DFT results

1. Sn2LaKO6 (space group P4/mmm, No. 123), under biaxial strain of +1% in the (110) plane: DFT-LDA strain energy per atom 2.372 meV/atom, average in-plane normal stress (+ tensile, − compressive) 3.121 GPa
2. Ga2BiScO6 (space group R3, No. 146): DFT (PBE) mass per unit volume 6.861 g/cc, mean nearest-neighbor separation 2.022 angstrom, cell parameter a 5.418 angstrom, c-axis lattice parameter 13.98 angstrom, average Sc-site bond length (6 nearest neighbors) 2.158 angstrom